Computed values

## N on O's site in amorphous InGaZnO4, at an O site originally bonded to Ga at 1.92 Å, Zn at 2.00 Å, Ga at 2.11 Å, In at 2.25 Å
HSE06 results
remark: a learned potential made the glass; not checked against measurements, and a related check on crystals missed; the RPA puts such levels lower in energy; one site in one model
transition level below conduction band (+1/-1): 1.01 eV